crystal & system & theory & remark & result \\
\hline
amorphous Ga-Zn oxide (Ga:Zn = 2:1) & O atom (neighbours Ga at 1.80 Å (which has 4 O), Ga at 1.83 Å (4 O), Zn at 2.22 Å (5 O); 3.14 Å from the defect) at an O vacancy holding one H (charge +1; as H on metal; the missing O was bonded to 3 Ga; nearest metals Ga at 1.8 Å, Ga at 1.9 Å, Ga at 2.8 Å, Ga at 3.5 Å and Ga at 3.7 Å) & LAK on r²SCAN geometries & such values missed their lab check; a learned potential made the glass; includes a lasting rearrangement of the glass; the sign means little, as η is near 1 & ¹⁷O quadrupole coupling constant (C_Q) -4.99 MHz; η (EFG) 0.85 \\
amorphous Ga-Zn oxide (Ga:Zn = 1:2) & O atom (bonded to 1 Ga and 2 Zn at 1.83 to 1.93 Å), defect-free, quenched sample 3 & LAK on r²SCAN geometries & such values missed their lab check; a learned potential made the glass & ¹⁷O quadrupole coupling constant (C_Q) 4.04 MHz \\
amorphous form of In$_2$O$_3$ & O atom (bonded to 3 In; to 4 In without the defect; 3.37 Å from the defect) at an O vacancy (charge +2; the missing O was bonded to 4 In; nearest metals In at 2.5 Å, In at 2.5 Å, In at 2.5 Å, In at 2.7 Å and In at 3.5 Å) & r²SCAN & such values missed their lab check; a learned potential made the glass & ¹⁷O quadrupole coupling constant (C_Q) 5.17 MHz; η (EFG) 0.31 \\
amorphous oxide of Ga and Zn in the atomic ratio 5:1 & O atom (bonded to 3 Ga; 2.60 Å from the defect) at an O vacancy holding one H (charge +1; as H on metal; the missing O was bonded to 3 Ga; nearest metals Ga at 1.6 Å, Ga at 2.0 Å, Ga at 3.0 Å, Ga at 3.1 Å and Zn at 3.3 Å) & LAK on r²SCAN geometries & such values missed their lab check; a learned potential made the glass; includes a lasting rearrangement of the glass & ¹⁷O quadrupole coupling constant (C_Q) 3.95 MHz \\
amorphous phase of In-Ga-Zn-O with 1:1:4 cation stoichiometry & O atom (bonded to 1 Ga and 2 Zn; 3.23 Å from the defect) at an O vacancy holding one H (charge -1; as H on metal; the missing O was bonded to 1 Ga and 2 Zn; nearest metals Zn at 1.4 Å, Ga at 1.8 Å, Zn at 2.0 Å, Zn at 3.4 Å and In at 3.6 Å) & HSE06 on r²SCAN geometries & such values missed their lab check; a learned potential made the glass; it may ionize in a larger cell; metals trap two of the electrons, and in HSE06 such forms are almost never as stable as charge +1 & ¹⁷O quadrupole coupling constant (C_Q) 5.66 MHz \\
amorphous In-Zn oxide (In:Zn = 5:1) & O atom (bonded to 4 In; 3.86 Å from the defect) at interstitial H (charge -1; as a hydroxyl; nearest metals Zn at 2.2 Å, In at 2.4 Å, In at 2.5 Å, In at 2.7 Å and In at 3.1 Å) & r²SCAN & such values missed their lab check; a learned potential made the glass; the structure isn't a minimum in HSE06; it may ionize in a larger cell; metals trap two of the electrons, and in HSE06 such forms are almost never as stable as charge +1; includes a lasting rearrangement of the glass; the sign means little, as η is near 1 & ¹⁷O quadrupole coupling constant (C_Q) 1.47 MHz; η (EFG) 0.99 \\
amorphous In-Ga-Zn oxide (In:Ga:Zn = 10:1:1) & O atom (bonded to 4 In at 2.12 to 2.24 Å) (the lower in coupling of 2 such), defect-free, quenched sample 5 & LAK on r²SCAN geometries & such values missed their lab check; a learned potential made the glass & ¹⁷O quadrupole coupling constant (C_Q) -1.40 MHz \\
amorphous oxide of In and Zn in the atomic ratio 1:2 & O atom (bonded to 1 In and 3 Zn; 3.14 Å from the defect) at an O vacancy holding one H (charge +1; as H on metal; the missing O was bonded to 4 Zn; nearest metals Zn at 1.9 Å, Zn at 1.9 Å, Zn at 2.4 Å, Zn at 3.1 Å and Zn at 3.2 Å) & LAK on r²SCAN geometries & such values missed their lab check; a learned potential made the glass & ¹⁷O quadrupole coupling constant (C_Q) 3.08 MHz \\
amorphous oxide of In and Ga in the atomic ratio 1:5 & O atom (bonded to 1 In and 2 Ga; 2.90 Å from the defect) at an O vacancy holding two H (charge +2; as one H on metal and a hydroxyl; the missing O was bonded to 1 In and 2 Ga; nearest metals Ga at 1.8 Å, Ga at 1.9 Å, In at 2.5 Å, Ga at 3.2 Å and Ga at 3.6 Å) & r²SCAN & such values missed their lab check; a learned potential made the glass & ¹⁷O quadrupole coupling constant (C_Q) 5.38 MHz; η (EFG) 0.41 \\
amorphous oxide of In and Ga in the atomic ratio 3:1 & O atom (bonded to 3 In and 1 Ga; 3.26 Å from the defect) at an O vacancy (charge 0; the missing O was bonded to 4 In; nearest metals In at 1.8 Å, In at 2.0 Å, In at 2.4 Å, In at 2.6 Å and In at 3.3 Å) & r²SCAN & such values missed their lab check; a learned potential made the glass; it may ionize in a larger cell & ¹⁷O quadrupole coupling constant (C_Q) 1.34 MHz; η (EFG) 0.26 \\
amorphous phase of In-Ga-Zn-O with 2:1:1 cation stoichiometry & O atom (bonded to 1 In, 1 Ga and 1 Zn; to 1 In, 1 Ga and 2 Zn without the defect; 2.72 Å from the defect) at interstitial H (charge +1; as a hydroxyl; nearest metals Zn at 2.5 Å, In at 2.5 Å, Ga at 2.7 Å, In at 2.7 Å and In at 2.9 Å) & r²SCAN & such values missed their lab check; a learned potential made the glass; includes a lasting rearrangement of the glass & ¹⁷O quadrupole coupling constant (C_Q) 5.79 MHz; η (EFG) 0.21 \\
amorphous Ga-Zn oxide (Ga:Zn = 1:1) & O atom (bonded to 2 Ga and 1 Zn; 1.47 Å from the defect) at an O vacancy (charge +2; the missing O was bonded to 3 Ga; nearest metals Ga at 1.8 Å, Ga at 2.2 Å, Ga at 2.5 Å, Zn at 2.9 Å and Zn at 3.8 Å) & r²SCAN & such values missed their lab check; a learned potential made the glass; includes a lasting rearrangement of the glass & ¹⁷O quadrupole coupling constant (C_Q) -5.59 MHz; η (EFG) 0.42 \\